- Cl7Y3 in P3m1: r2SCAN+D4 theoretical isolated monolayer bandgap 1.07 eV